Computed values

r2SCAN+rVV10 gives Al(Zn) (12-fold site) in cubic Zr3Zn3N (space group Fd-3m) (1 out of 12) a DOS near EF (about ±0.4 eV) of 0.588 states/eV per atom.

SCAN+rVV10 predicts that orthorhombic lead dioxide (space group Pnnm) (remark: doubtful: it includes the strain energy of another functional's geometry) has an E_form of -0.97 eV atom⁻¹. As measured, PbO2 (tetragonal, P42/mnm) has a formation enthalpy of -277.4 kJ/mol (298 K).

LDA predicts that Ni(Co) in orthorhombic BaCoGa4 (space group Pmma) (1 out of 4) (remark: doubtful: it includes the strain energy of another functional's geometry) has a ΔE_sub of -0.20 eV.

mBEEF predicts that orthorhombic vanadium disulfide (space group Cmce) has a DOS near EF (about ±0.4 eV) of 0.267 states/eV per atom, a spin polarization near EF of -45.69 % and a largest on-site spin moment of 1.098 μB.

HSE06 gives tetragonal ordered Hf0.8Ti0.2N (001) (space group I4/m) (slab thickness = 4.5 Å) a vacuum work function of 2.64 eV.

N12 gives cubic YPdNiIn (space group F-43m) a computed VBM–CBM gap of 0.00 eV.

HSE06 gives tetragonal MoNiCu2 (space group P4mm) a DOS near EF (about ±0.4 eV) of 0.484 states/eV per atom.

r2SCAN predicts that a neutral Sc vacancy in Sc2CuAl (space group P4/mmm) (32-atom cell) has a DOS near EF (about ±0.4 eV) of 0.635 states/eV per atom.

optB88-vdW predicts that a two-dimensional crystal of monoclinic Zr3TaSe8 (space group C2/m) (thickness 1 layer) has a vacuum work function of 5.29 eV.

r2SCAN gives a neutral In vacancy (next to 4 Ag and 8 In) in AgIn4 (space group I4/mmm) (25-atom cell, Ag-rich) an E_f of 0.34 eV.

HSE06 gives a neutral F interstitial in TaW2SnS8 (space group Imm2) (24-atom cell, from the pure elements) (remark: doubtful: it includes the strain energy of another functional's geometry) an E_f of -1.65 eV.

GAM predicts that orthorhombic AgSn2Bi (001) (space group Cmcm) (slab thickness = 4.3 Å) has a computed VBM–CBM gap of 0.00 eV.

SCAN+rVV10 gives orthorhombic ZrTa2MoS8 (space group Pmm2) (remark: doubtful) an average volume per atom of 19.9 Å3/atom.

vdW-DF-cx predicts that the (110) surface of BaCaHgBi2 (space group Cmc21) (9.4 Å film) has an ionization potential of 4.09 eV.

PET-OMAD-S (machine-learned potential) predicts that tetragonal Mg2Pt4Pd2B (space group I4/mmm) has an E_form of -0.66 eV atom⁻¹.

MS-B86bl predicts that neutral C(i) in hexagonal Y3O (space group P6322) (24-atom supercell) has a DOS near EF (about ±0.4 eV) of 1.044 states/eV per atom.

BEEF-vdW gives Ni5PdC2 (space group C2) (remark: doubtful: it includes the strain energy of another functional's geometry) a mixing energy relative to Ni3C and Pd3C in the R-3c structure of 29.64 meV per atom.

r2SCAN+SOC predicts that neutral F(i) in trigonal InGa5N5Sb (space group P3m1) (36-atom supercell) has a DOS near EF (about ±0.4 eV) of 0.087 states/eV per atom.

SOGGA gives Ga(Ge) (site 3 of 3) in orthorhombic La2Pt3AgGe4 (space group C222) (1 out of 12) a DOS near EF (about ±0.4 eV) of 0.483 states/eV per atom.

r2SCAN predicts that neutral Sn(i) in cubic ZnSn2 (space group Fm-3m) (24-atom supercell) (remark: doubtful) has a DOS near EF (about ±0.4 eV) of 0.449 states/eV per atom.

HSE06 gives tetragonal NaLi2CrO4 (100) (space group I-42m) (slab thickness = 10.0 Å) a net magnetic moment μ of 0.12 μB per atom.

LAK gives neutral V(Hf) (site 2 of 2) in rhombohedral Hf2GaC (space group R3m) (28-atom supercell) a DOS near EF (about ±0.4 eV) of 0.378 states/eV per atom.

PBEsol predicts that tetragonal Sr2SbBr (space group I41/amd) has a lowest zone-center optical phonon frequency (negative if imaginary) of 49.98 1/cm.

HSE06 predicts that the (11-20) surface of PtNi3Al6 (space group P3m1) (6.1 Å film) (remark: doubtful) has a DOS near EF (about ±0.2 eV) of 0.371 states/eV per atom.